Calculated properties

Formula	Space group	Theory	Remark	Result
I4/mmm In(101) on I41/amd ZrSiO4(100)	-	r2SCAN+rVV10	-	smallest cross-interface atomic separation 2.37 Å; interface dipole barrier -0.223 eV
Fm-3m K2O(110) on Pm-3m CsPbCl3(110)	-	r2SCAN+rVV10 with HSE06 band edges	-	band offset VBM(K2O) − VBM(CsPbCl3) 0.456 eV; band offset CBM(K2O) − CBM(CsPbCl3) 2.12 eV
indium deposited on SiGe(100)	-	r2SCAN meta-GGA	-	interfacial energy 0.500 J/m²
Ca3BN3(110) [P4/mmm]/magnesium telluride (11-20) [P63mc] stack	-	r2SCAN+rVV10 with HSE06 band edges	-	band offset VBM(Ca3BN3) − VBM(MgTe) 1.34 eV; band offset CBM(Ca3BN3) − CBM(MgTe) -0.486 eV
Fm-3m NaCl(110) on P63/mmc CuAlO2(10-10), fit 2	-	r2SCAN+rVV10 with HSE06 band edges	-	band offset VBM(NaCl) − VBM(CuAlO2) -2.89 eV; band offset CBM(NaCl) − CBM(CuAlO2) 0.291 eV
P-3m1 La2O3(0001) on Fm-3m BaO(100)	-	r2SCAN+rVV10 with HSE06 band edges	-	band offset VBM(La2O3) − VBM(BaO) -1.46 eV; band offset CBM(La2O3) − CBM(BaO) 0.583 eV
tetragonal Tl7Ca2Cd12Te9F17	P-4m2	r2SCAN meta-GGA	-	magnetization M 0.00 μB/atom
magnesium phosphide (110) [Ia-3]/lanthanum yttrium oxide (001) [Pnma] stack, lattice match 2	-	r2SCAN+rVV10 with HSE06 band edges	-	band offset VBM(Mg3P2) − VBM(LaYO3) 1.87 eV; band offset CBM(Mg3P2) − CBM(LaYO3) -2.26 eV
diyttrium carbide (0001) [R-3m]/platinum diselenide (0001) [P-3m1] interface, lattice match 2	-	r2SCAN+rVV10	-	W_sep 2.20 J/m²; smallest cross-interface atomic separation 2.71 Å; contact potential difference Φ(Y2C) − Φ(PtSe2) -0.903 eV
hexagonal W6RuC7	P-6m2	r2SCAN meta-GGA	-	rigidity modulus 267 GPa; elastic modulus 655 GPa
barium titanate (110) [P4mm]/silicon triboride (110) [Imma] stack	-	r2SCAN+rVV10 with HSE06 band edges	-	band offset VBM(BaTiO3) − VBM(SiB3) -3.01 eV; band offset CBM(BaTiO3) − CBM(SiB3) -1.92 eV
I41/amd LuVO4(100) on Pnma Ca2GeO4(101)	-	r2SCAN+rVV10 with HSE06 band edges	-	band offset VBM(LuVO4) − VBM(Ca2GeO4) -0.443 eV; band offset CBM(LuVO4) − CBM(Ca2GeO4) -1.47 eV
Fm-3m Cu(111) on F-43m CuI(111)B, fit 3	-	r2SCAN+rVV10	this method failed a lab check: work of separation	W_sep 1.02 J/m²
PtS2 on WSSe	-	r2SCAN+rVV10 with HSE06 band edges	this method failed a lab check: barrier for holes	band offset VBM(WSSe) − VBM(PtS2) 1.59 eV
niobium(110)/spinel-type magnesium aluminate (001)	-	r2SCAN+rVV10 with HSE06 band edges	-	electron barrier height 2.59 eV
potassium(110) [Im-3m]/beryllium carbide (111) [Fm-3m] interface	-	r2SCAN+rVV10	this method failed a lab check: work of separation	W_sep 0.226 J/m²
Pm-3n V3Sn(110) on Pm-3m BaSnO3(110)	-	r2SCAN+rVV10 with HSE06 band edges	this method failed a lab check: a barrier's change between two metals on one substrate	electron barrier height -1.02 eV; hole barrier height 3.61 eV
zirconium digermanide deposited on cadmium selenide (10-10)	-	r2SCAN meta-GGA	-	interfacial energy -0.246 J/m²
Fm-3m KF(100) on P42/nmc ZrO2(100), fit 2	-	r2SCAN+rVV10	-	W_sep 0.741 J/m²; smallest cross-interface atomic separation 2.13 Å; interface dipole barrier -2.06 eV
tin dioxide (100) [P42/mnm]/zinc fluoride (100) [P42/mnm] interface, lattice match 2	-	r2SCAN+rVV10	-	W_sep 2.34 J/m²; smallest cross-interface atomic separation 1.93 Å; interface dipole barrier 0.0799 eV
monolayer platinum diselenide/graphite	-	r2SCAN+rVV10	-	unrelaxed W_sep 0.303 J/m²; interface distance d 3.45 Å; contact work function 4.32 eV; change in E_vac after adding the 2D layer 0.325 eV
molybdenum ditelluride (0001) [P63/mmc]/platinum(II) sulfide (110) [P42/mmc] interface, lattice match 3	-	r2SCAN+rVV10	-	W_sep 0.464 J/m²; smallest cross-interface atomic separation 2.66 Å; interface dipole barrier -0.861 eV
BeZn2P2	P42/nmc	r2SCAN meta-GGA	-	elastic modulus 115 GPa
CoPt on amorphous ZrO2	-	r2SCAN meta-GGA	a learned potential made the glass; this method failed a lab check: effective work function on HfO₂	gate electrode EWF 4.81 eV